Computed values

HfTiNi2Ge4 in No. 99, neutral Ni on the Hf site, supercell of 32 atoms by HSEsol -> electronic DOS in a window of about ±0.4 eV centered on the Fermi energy 0.439 states/eV per atom
nickel monosilicide (NiSi) in No. 59, Ga substituting for Ni, 1/16 substitution by PBEsol -> electronic DOS in a window of about ±0.4 eV centered on the Fermi energy 0.353 states/eV per atom
Zr3CoSi2 in No. 62 by LDA -> electronic DOS in a window of about ±0.4 eV centered on the Fermi energy 0.743 states/eV per atom
RuSn2 in I4/mcm, Bi substituting for Ru, 1 in 8 by r²SCAN -> electronic DOS in a window of about ±0.4 eV centered on the Fermi energy 0.489 states/eV per atom
LaCoNi in P-6m2, neutral N interstitial, 24-atom cell by r²SCAN (remark: doubtful: the average over energy may be far from the value at the Fermi level itself, and can even change the other way) -> electronic DOS in a window of about ±0.4 eV centered on the Fermi energy 0.870 states/eV per atom
Fe2GeSi in No. 123 by HSE06 -> electronic DOS in a window of about ±0.4 eV centered on the Fermi energy 0.100 states/eV per atom
In3Se in No. 166 by r²SCAN-L -> electronic DOS in a window of about ±0.4 eV centered on the Fermi energy 0.387 states/eV per atom
CaLaFe2O6 in No. 31, Y substituting for La, 1/4 substitution by HSE06 (remark: doubtful: the cell isn't fully relaxed) -> electronic DOS in a window of about ±0.4 eV centered on the Fermi energy 0.094 states/eV per atom, DOS spin polarization near E_F 100 %, M_tot per cell 36 μB, maximum spin magnetic moment on a single atom 3.924 μB
Pd3Ag in No. 65 by PBEsol -> electronic DOS in a window of about ±0.4 eV centered on the Fermi energy 1.108 states/eV per atom
Ra2HgAs2 in No. 127, Se substituting for As, 1/12 substitution by OFR2 -> electronic DOS in a window of about ±0.4 eV centered on the Fermi energy 0.358 states/eV per atom
Hf2ZrSe2Te4 in No. 156, neutral Se on the Zr site, supercell of 36 atoms by HSE06+D3(BJ) -> electronic DOS in a window of about ±0.4 eV centered on the Fermi energy 0.126 states/eV per atom
SrCaBi6 in No. 123, Cd substituting for Bi (next to 8 Bi and 4 Sr), 1/24 substitution by HSE06 (remark: doubtful) -> electronic DOS in a window of about ±0.4 eV centered on the Fermi energy 0.452 states/eV per atom
Pt2Bi3Te in P-3, P substituting for Te, 1 in 6 by PBEsol (remark: doubtful) -> electronic DOS in a window of about ±0.4 eV centered on the Fermi energy 0.492 states/eV per atom
TaWMo2N4 in No. 5, neutral Ta on the Mo site (site 2 of 2), supercell of 24 atoms by PBEsol -> electronic DOS in a window of about ±0.4 eV centered on the Fermi energy 0.467 states/eV per atom
Au5Ag4Zn4 in P-1, neutral Zn vacancy, 26-atom cell by PBEsol -> electronic DOS in a window of about ±0.4 eV centered on the Fermi energy 0.296 states/eV per atom
thulium(III) hydride (TmH3) in No. 194, Ti substituting for Tm, 1/6 substitution by HSE06 -> electronic DOS in a window of about ±0.4 eV centered on the Fermi energy 0.095 states/eV per atom, DOS spin polarization near E_F 75.30 %, M_tot per cell 10.81 μB, maximum spin magnetic moment on a single atom 1.965 μB